First-principles data

| Formula | Space group | Case | Functional | Remark | Result |
|---|---|---|---|---|---|
| MoRu3NiSi7 | No. 25 | - | optPBE-vdW | - | formation energy -0.17 eV/atom |
| In2Ga2PSb3 | No. 115 | - | PET-OMat-S (machine-learned potential) | - | lowest optical phonon at the zone centre (negative if imaginary) 41.35 cm⁻¹ |
| KZnCl3 | No. 221 | - | SCAN+rVV10 | - | volume 22.9 Å³/atom |
| iron oxychloride | No. 13 | lattice fixed to that of FeOBr | rVV10 | - | net magnetic moment 0.00 μB/atom |
| Mn3Fe3PtCo | No. 99 | ε_biax = +0.75% in the (001) plane | r2SCAN | - | net magnetic moment 2.45 μB/atom |
| IrCoNi4Al6 | I4mm | - | HSE06 | - | formation energy -0.72 eV/atom |
| Mg6NiGa2 | No. 189 | - | HSE06 | - | volume 18.9 Å³/atom |
| AgNi2InSb | No. 156 | - | r2SCAN+rVV10 | - | volume 16.8 Å³/atom |
| SiSn | No. 186 | ε_biax = +3% in the (0001) plane, all other strains zero | r2SCAN | doubtful: the gap is so narrow that the bands may be crossed or inverted | calculated band gap 0.04 eV |
| FeGe2 | P42/mnm | - | PBEsol | - | lowest optical phonon at the zone centre (negative if imaginary) 72.93 cm⁻¹ |
| ZrMo3S8 | No. 44 | ε_biax = +2% in the (010) plane | rev-vdW-DF2 | doubtful: the average over energy may be far from the value at the Fermi level itself, and can even change the other way | density of states within about 0.4 eV of the Fermi level 0.324 states/eV per atom |
| Ir2Sn | No. 62 | - | PBEsol | - | bulk modulus 242 GPa |
| Cs2LuScS4 | No. 166 | - | SevenNet-0 (machine-learned potential) | - | elastic constant C44 20.95 GPa; Poisson's ratio (Hill average) 0.270; longitudinal speed of sound in a polycrystal 4.009 km/s; transverse speed of sound in a polycrystal 2.252 km/s; elastic Debye temperature 247.4 K |
| VPtS3Se | P3m1 | spins alternating (0001) planes | TM | - | net magnetic moment 0.00 μB/atom |
| SrTe3 | No. 113 | - | AM05 | doubtful: this method may have relaxed the cell to another structure than the given one | hole mass (harmonic mean over directions) 0.215 m_e; shear modulus (Hill average) 24.51 GPa; Young's modulus (Hill average) 56.93 GPa; elastic constant C11 45.02 GPa; elastic constant C12 20.40 GPa |
| TiFe2Al | P4/mmm | -2.25% biaxial strain in the (100) plane | vdW-DF2 | - | density of states within about 0.2 eV of the Fermi level 1.177 states/eV per atom; mean Fermi velocity 1.966 10⁵ m/s; spin polarisation near the Fermi level -30.62 %; largest spin moment on one atom 0.216 μB; energy relative to the unstrained cell 14.06 meV/atom; mean in-plane stress, positive in tension -7.635 GPa |